DFT results

When La15Cu16InO16S16 (I4mm) is calculated with DFT-r2SCAN, the net magnetic moment is 0.00 μB/atom.